Calculated properties

- copper (Fm-3m, no. 225), interstitial B paired with interstitial O, 108-site cell, d(B–O) = 3.86 Å, 1 host neighbor in common, CN(B–Cu) = 6, CN(O–Cu) = 6: PBEsol on rescaled r²SCAN geometries (remark: not checked against measurements; the lone B has another site of nearly the same energy) binding energy (positive for attraction) 0.123 eV